First-principles data

When free carriers (electrons) in ordered CdTe0.75Se0.25 [P-43m] is calculated with r²SCAN+SOC, the maximum power factor per unit relaxation time (PF/τ) at room temperature is 1.1 ×10¹⁰ W/(m K² s), the maximum power factor per unit relaxation time (PF/τ) at 600 K is 3.1 ×10¹⁰ W/(m K² s) and the maximum power factor per unit relaxation time (PF/τ) at 900 K is 5.8 ×10¹⁰ W/(m K² s).
We ran r²SCAN+U on Mn5O8 [C2/m] (at 300 K) and found that its single-grain lattice thermal conductivity κl (a axis, 100 nm grain) is 6.2 W/m-K, its phonon thermal conductivity in the b direction inside one 100 nm grain is 9.2 W/m-K and its single-grain lattice thermal conductivity κl (c axis, 100 nm grain) is 10 W/m-K.
We ran r2SCAN meta-GGA on Ta3O6N [Cm] (remark: has imaginary modes; without LO-TO splitting) and found that its highest optical phonon frequency at Γ is 1039 cm-1.
When BiCrAsO6 [C2] is calculated with r²SCAN+U, the specific heat at constant volume at 298 K is 0.381 kJ/(kg K).